Simulation summary

free-standing Hf0.5Zr0.5O2 slab (parent phase: monoclinic P21/c, orientation: (101), cation layers: 3), alternately stacked hafnium and zirconium planes, uncoated
functional: HSE06 on r2SCAN+rVV10 geometries
remark: not checked against measurements; the film left that phase as it relaxed, and what it became depends on the search; the k-mesh can miss a band edge
computed band-gap energy (counting any surface states): 6.16 eV

B4 zinc(II) oxide, (Al_Zn–V_Zn) defect complex, charge -1, C1 symmetry, local vibrational mode: the 6th highest of 7 found about its light atoms, in a phonon gap
functional: r²SCAN
remark: the defect has a further local mode, which wasn't calculated
kinetic energy distribution (KED) fraction for the Al atom in the defect: 0.19
mode kinetic energy fraction on O at 1.79 Å from the defect's Al: 0.11
fraction of the mode's kinetic energy on an O atom 1.80 Å from the defect's Al (larger fraction of 2 such atoms): 0.10
mode kinetic energy fraction on O at 1.73 Å from the defect's Al: 0.05
mode kinetic energy fraction on O at 1.80 Å from the defect Al atom (lower value of 2 such neighbors): 0.05

freestanding ZrO2 membrane with (010) faces and 6 cation layers, derived from the polar oIII polymorph (Pca2_1), polar axis [001], bare (2×1) slab, 2 Y on Zr sites and 1 oxygen vacancy per 54 Å², dopants in the topmost cation layer
functional: r2SCAN on r2SCAN+rVV10 geometries
remark: not checked against measurements
E_sol vs. Y2O3 (bixbyite, consumed) and ZrO2 (monoclinic, released): 0.016 eV per Y
change in vacuum-level offset upon doping (face nearer the dopants minus far face): -1.53 eV

SiH3Cl* dissociation to SiH3* + Cl* on the Ni/Si termination of NiSi(111), Cl-precovered at 6.9 nm⁻², periodic surface cell of 1.16 square nanometres
functional: harmonic transition-state theory on rev-vdW-DF2
remark: this method missed its lab check on clean surfaces' barriers; the layer rearranges into a higher form than its reference, and a lower one may exist; the surface itself rearranges; DFT didn't follow the whole path
log10 of the reverse rate constant in s⁻¹ at 300 °C, per site at unit coverages: -1.9

aniline adsorbed on α-cristobalite SiO2(101) with 4.9 OCH3 per nm², coverage 0.61 per nm², intact
functional: RPBE-D3//r2SCAN+rVV10
remark: not checked against measurements; at best metastable, as a reacted form is lower in r2SCAN+rVV10
adsorbate binding energy Eb (more negative = stronger binding): -0.62 eV

a-InGaZnO (In:Ga:Zn = 4:1:1), Zn atom (bonded to 4 O; 2.67 Å from the defect) at interstitial H (charge -1; as a hydroxyl; nearest metals In at 2.4 Å, Ga at 2.5 Å, In at 2.5 Å, In at 2.6 Å and Zn at 2.7 Å)
functional: HSE06 on r2SCAN geometries
remark: such values missed their lab check; a learned potential made the glass; it may ionize in a larger cell; metals trap two of the electrons, and in HSE06 such forms are almost never as stable as charge +1; includes a lasting rearrangement of the glass
nuclear quadrupole coupling constant C_Q of ⁶⁷Zn: 37.8 MHz

aqueous cleavage of the Ge-Si bond of GeH2-Si on an edge of a ten-atom cage cut from silicon and capped with H, as on a (100) face, with Si elsewhere (a cluster model of SiGe) by HF2⁻, 3 more waters included explicitly, 1 mol dm⁻³ etchant, proceeds directly with no adduct
functional: r2SCAN-D4/SMD//B3LYP-D4
remark: this method missed its lab check; the change with temperature is unreliable; ωB97M-V's barriers for Ge and SiGe are far above those from measured etch rates
log₁₀(k_TST/s⁻¹) per bond (80 °C, [etchant] = 1 M): -10.8

interstitial C near the interface of nitrided SiO2 on the polar faces of 4H-SiC, 5.5 Å into the amorphous SiO2 from interface 1, the Si face, (0001), of 4H-SiC against nitrided SiO2, bonded to 1 O + 1 Si at charge +2, bonded to 1 O + 2 Si at charge -1
functional: HSE
remark: one site in one model; one charge is only metastable; includes a wider rearrangement of the stack; the defect moves or rebonds away from this site; this method missed its lab check; includes rebonding
Franck–Condon level for -1 → 0 above the valence band top of 4H-SiC: 1.07 eV
reorganization energy in the final charge state, q = -1 → 0: 2.14 eV
ΔQ (0/-1): 8.7 amu^½ Å

cubic BN (F-43m) doped with Sn on 3.12% of the B sites (2.7×10²¹ cm⁻³), neutral dopants in a periodic supercell, undoped r2SCAN lattice parameters, without SOC
functional: HSE06 on r2SCAN geometries
remark: this method missed its lab check
optical effective mass of the undoped host in the rigid-band approximation at the same electron concentration: 0.431 mₑ
unscreened plasma energy of the undoped host in the rigid-band approximation at the same electron concentration: 2.92 eV

GaF3(01-12) at its fivefold site, reaction Ga* + 3 F* + H2(g) → Ga vacancy + GaHF2(g) + HF(g) at a top Ga atom (originally bonded to 5 F), 2.01 nm² cell
functional: rev-vdW-DF2//r2SCAN+rVV10
remark: r2SCAN+rVV10 missed its lab check on which materials etch
energy of the overall reaction per atom removed: 3.99 eV

baddeleyite-type hafnium dioxide, (S_O–Zr_Hf) defect complex, ground-state structure at each charge state q
functional: DD-r2SCAN
remark: its two charges lie on unlike sites or axes; not checked against measurements
(0/−1) defect level above the top of the valence band: 5.83 eV
rate of change with pressure of ET − EV for the (0/-1) level: 24 meV/GPa
d(EC − ET)/dp, 0/-1 level: -16 meV/GPa

aqueous conversion of [Fe(C5H8NO4)(OH)(H2O)3]⁺ (octahedral, sextet, ligand bound by 1 amine N and 1 carboxyl O, protonated at carboxyl O) to [Fe(C5H8NO4)(OH)(H2O)3]⁺ (octahedral, sextet, ligand bound by 2 carboxyl O, protonated at amine N), ligand, in any protonation state: L-glutamate
functional: LC-ωPBE-D3(BJ)/SMD//B3LYP-D4 with no outer waters
remark: not checked against measurements
standard free energy change ΔG° at 25 °C: 6.9 kJ/mol